| formula | space group | case | method | remark | result |
|---|---|---|---|---|---|
| HfZrSSe3 | P3m1 | neutral Zr-on-Se antisite (site 2 of 3), 24-atom cell | LDA | doubtful | total spin magnetic moment of the cell 0.000 μB; maximum spin magnetic moment on a single atom 0.000 μB |
| rhombohedral NaAsF6 | R-3 | silicon substitutional on arsenic (Si_{As}), 1/4 substitution | PBEsol | - | total spin magnetic moment of the cell 1 μB; maximum spin magnetic moment on a single atom 0.126 μB |
| ordered Ga0.5Al0.5P | P1 | neutral gallium-site vacancy (V_{Ga}) (site 2 of 2), cell size N_atoms = 32 | r2SCAN | doubtful: the moment doesn't fit the electron count, so bands are partly filled on this k-mesh | total spin magnetic moment of the cell 2.89 μB; maximum spin magnetic moment on a single atom 0.230 μB |
| W2Mo2SeTe7 | P3m1 | neutral tungsten-site vacancy (V_{W}) (next to 3 Se and 3 Te), cell size N_atoms = 36 | rev-vdW-DF2 | doubtful: the moment doesn't fit the electron count, so bands are partly filled on this k-mesh | total spin magnetic moment of the cell 0.863 μB; maximum spin magnetic moment on a single atom 0.143 μB |
| Al3NO3 | R-3m | neutral N interstitial, 28-atom cell | PBEsol | - | total spin magnetic moment of the cell 1 μB; maximum spin magnetic moment on a single atom 0.307 μB |
| 2H-PbI2 | - | gallium substitutional on lead (Ga_{Pb}), -0.75% (0001) epitaxial strain, dopant fraction 1/9 | PBEsol+D3(BJ) | - | total spin magnetic moment of the cell 0.942 μB; maximum spin magnetic moment on a single atom 0.293 μB |
| ordered Cd0.5Zn0.5O | P3m1 | neutral cadmium-site vacancy (V_{Cd}), cell size N_atoms = 36 | vdW-DF2 | - | total spin magnetic moment of the cell 2 μB; maximum spin magnetic moment on a single atom 0.360 μB |
| ordered Sn0.5Ge0.125Si0.375 | Pmm2 | arsenic substitutional on silicon (As_{Si}) (site 1 of 3), 16.7% As substitution | LDA | doubtful | total spin magnetic moment of the cell 0.156 μB; maximum spin magnetic moment on a single atom 0.015 μB |
| Ba2CoO4 | Pnma | iron substitutional on cobalt (Fe_{Co}), 1/4 substitution | r2SCAN | not the ground state | total spin magnetic moment of the cell 19 μB; maximum spin magnetic moment on a single atom 2.907 μB |
| CaCl2 | Fm-3m | tellurium substitutional on chlorine (Te_{Cl}), 1/32 substitution | PBE+D3(BJ) | - | total spin magnetic moment of the cell 1 μB; maximum spin magnetic moment on a single atom 0.456 μB |
| Ga2Al2P3As | Pmm2 | neutral aluminum-site vacancy (V_{Al}), cell size N_atoms = 32 | PBE | doubtful: the moment doesn't fit the electron count, so bands are partly filled on this k-mesh | total spin magnetic moment of the cell 1.889 μB; maximum spin magnetic moment on a single atom 0.168 μB |
| ordered Si2.5Ge0.5N4 | Pm | neutral nitrogen-site vacancy (V_{N}) (site 6 of 8), cell size N_atoms = 28 | PBE | doubtful | total spin magnetic moment of the cell 0.332 μB; maximum spin magnetic moment on a single atom 0.051 μB |
| Mg4AsBr3Cl2 | P-62m | Cu substituting for Mg (next to 2 As and 3 Br), 25% Cu | PBEsol | doubtful | total spin magnetic moment of the cell 0.200 μB; maximum spin magnetic moment on a single atom 0.052 μB |
| GaAlPAs | P3m1 | neutral As interstitial, 36-atom cell | WC | doubtful | total spin magnetic moment of the cell 0.181 μB; maximum spin magnetic moment on a single atom 0.029 μB |
| LuSc2F9 | Cmmm | neutral lutetium self-interstitial (Lu_{i}), cell size N_atoms = 24 | PBEsol | - | total spin magnetic moment of the cell 1 μB; maximum spin magnetic moment on a single atom 0.137 μB |
| Ge3Si3N8 | Cc | B substituting for Ge (site 1 of 3), 1 in 6 | SCAN | - | total spin magnetic moment of the cell 1 μB; maximum spin magnetic moment on a single atom 0.240 μB |
| Li2GaAlO4 | C2221 | Ti substituting for Al, 25% Ti | RPBE | doubtful | total spin magnetic moment of the cell 0.926 μB |
| InBF4 | Pnma | neutral fluorine-site vacancy (V_{F}) (site 2 of 3), cell size N_atoms = 24 | PBE | - | total spin magnetic moment of the cell 1 μB; maximum spin magnetic moment on a single atom 0.113 μB |
| ordered PbTe0.5S0.5 | R-3m | carbon substitutional on sulfur (C_{S}), biaxially strained by -1.5% in the (0001) plane ({111} in cubic notation), substituted fraction 1/7 | PBEsol | doubtful | total spin magnetic moment of the cell 0.492 μB; maximum spin magnetic moment on a single atom 0.115 μB |
| monoclinic RbTaO3 | - | nitrogen substitutional on oxygen (N_{O}) (site 2 of 4), 4.17% N substitution | PBEsol | - | total spin magnetic moment of the cell 1.001 μB; maximum spin magnetic moment on a single atom 0.474 μB |
| β-GaAlO3 | - | nitrogen substitutional on oxygen (N_{O}) (next to 3 Al and 1 Ga), 16.7% N substitution | LAK | - | total spin magnetic moment of the cell 1 μB; maximum spin magnetic moment on a single atom 0.546 μB |
| ZrMo2O8 | - | niobium substitutional on molybdenum (Nb_{Mo}) in a sheet, 25% Nb substitution | PBEsol | - | total spin magnetic moment of the cell 1 μB |
| MgZn5O6 | Cm | neutral zinc-site vacancy (V_{Zn}) (site 2 of 5), cell size N_atoms = 36 | PBE | doubtful: the moment doesn't fit the electron count, so bands are partly filled on this k-mesh | total spin magnetic moment of the cell 1.859 μB; maximum spin magnetic moment on a single atom 0.232 μB |
| rhombohedral GaF3 | - | neutral interstitial copper (Cu_{i}), cell size N_atoms = 32 | PBE+U | doubtful | total spin magnetic moment of the cell 0.073 μB; maximum spin magnetic moment on a single atom 0.004 μB |